Calculated properties

At the HSE06 ΔSCF on r2SCAN+rVV10 geometries level, an N atom (bonded to 2 C and Hf, and to Zr of the surface; one of 2 alike) of intact adsorbed Hf(NMe2)4 on hydroxylated monoclinic ZrO$_2$ ($\bar{1}$11) facet with 4.5 μ-OH groups per nm² (coverage 0.75 × 10¹⁴ cm⁻²) (remark: not checked against measurements; a bond of the surface opens) shows a core-level shift (CLS) of N 1s referenced to the N atom with 2 C and one Hf as nearest neighbors in an isolated Hf(NMe2)4 molecule of -0.52 eV.

At the ωB97M-V/SMD//B3LYP-D4 with 12 explicit outer waters level, aqueous [MoO3(C6H5O3)(OH)]²⁻ (octahedral, singlet, ligand bound by 1 carbonyl O and 1 phenolic O; ligand, in any protonation state: maltolate) shows a total intrinsic atomic orbital (IAO) charge on the outer waters of -0.57 e.

At the ωB97M-V/SMD//B3LYP-D4 level, aqueous-phase hydrolysis of the Si–C linkage in Si(OH)F$_2$-CH$_3$, a cluster mimicking a low-dielectric-constant organosilicate, with the assistance of NH$_3$ (3 added explicit waters, c(etchant) = 1 mol/L, along the associative path) (remark: this method missed its lab check) shows a ΔG‡ component at 25 °C from the electronic energy in vacuum of 81.4 kJ/mol, a continuum solvation component of the Gibbs free energy barrier at 25 °C of 5.8 kJ/mol, a zero-point energy contribution to the Gibbs free energy of activation at 25 °C of 4.1 kJ/mol, a thermal correction to ΔH‡ at 25 °C (ZPE not included) of -3.5 kJ/mol and an entropy term (-TΔS) of the free energy barrier at 25 °C of 60.1 kJ/mol.

At the r2SCAN+rVV10 level, an I atom (bonded to Si) of intact adsorbed SiI4 on (111)-oriented CoSi$_2$ with a bare surface ending in the atomic planes Si, Co, Si (coverage 0.91 × 10¹⁴ cm⁻²) (remark: at best metastable, as a reacted form is lower) shows an I–Si bond length of 2.52 Å and a z − z(top heavy atom of the adsorbate-free surface) of 4.9 Å.

According to PBEsol with a finer k-mesh on r2SCAN+rVV10 geometries, a shorted capacitor of monoclinic (P21/c) Hf0.5Zr0.5O2 (001) between Ni(001) electrodes (8 cation planes thick, ordered alloy, clamped to the polar phase's lattice, twofold axis a along the polar phase's long axis, fcc Ni strained to fit the film, abrupt single-domain model) (remark: the same calculation in HSE06 missed its lab check) has an electron barrier height averaged over both interfaces of 1.06 eV and a hole barrier height averaged over both interfaces of 2.73 eV.

At the RPBE level, Ru replacing Al at the Σ11(113)[1$\bar{1}$0] symmetric tilt GB of L1_2-Al$_3$Sc (solute coverage of one atom per 1.11 nm²) (remark: not checked against measurements) shows a min E$_{seg}$ vs. substitutional solute in bulk Al$_3$Sc (E$_{seg}$ < 0: segregation favored) of 0.17 eV.

According to DFT (r2SCAN), In on Cd's site next to a vacancy of Te in zinc-blende CdTe (space group F-43m) (charge -1) (remark: such values missed their lab check, which had only other elements) has a Cd 3d BE(defective) − BE(pristine), initial state only, 2-atom mean for the lower-valued of 2 kinds of site at 4.9 Å from the defect centre of -0.29 eV, a Cd 3d BE(defective) − BE(pristine), initial state only, 2-atom mean for the higher-valued of 2 kinds of site at 4.9 Å from the defect centre of -0.20 eV and an initial-state chemical shift of the tellurium 3d binding energy for one atom 5.5 Å from the centre of the defect, referenced to the perfect lattice of -0.38 eV.

At the DFT (r2SCAN) level, an O atom (bonded to 2 In, 1 Ga and 1 Zn; 3.36 Å from the defect) at an O vacancy (charge 0; the missing O was bonded to 2 In and 1 Ga; nearest metals In at 1.5 Å, In at 1.8 Å, Ga at 2.2 Å, In at 3.6 Å and Ga at 3.7 Å) in amorphous multicomponent oxide with In, Ga and Zn cations in a mole ratio of 3:2:1 (remark: such values missed their lab check; a learned potential made the glass; the structure isn't a minimum in HSE06) shows a NQCC C_Q for ¹⁷O of 3.17 MHz and an asymmetry parameter of the nuclear quadrupole interaction of 0.66.